Crystal & Space group & Case & Theory & net magnetic moment μ [μB per atom] \\
\hline
NiCaO₂ & P4/mmm & under 12 GPa pressure & LDA & 0.06 \\